Calculated properties

| compound | system | method | mean length of the Sc atom's bonds to the host (in the top atomic layer (a covered site)) [Å] | mean length of the Sc atom's bonds to the host (in the top atomic layer (a threefold site)) [Å] | average Sc–host bond length for Sc in the third atomic layer [Å] | mean length of the Sc atom's bonds to the host (in the fifth atomic layer) [Å] |
|---|---|---|---|---|---|---|
| H-covered GaN(0001) | neutral Sc atom on Ga's site, H on three top atoms in four, 1.05 nm² cell | r²SCAN+rVV10 | 2.09 | 2.04 | 2.07 | 2.07 |